DFT (PBE) gives NaCuMn2S3 [Fmmm] a heat of formation of -0.67 eV per atom.

r²SCAN+U gives Rb2KCoF6 [Fm-3m] (no spin) a heat of formation of -2.75 eV per atom.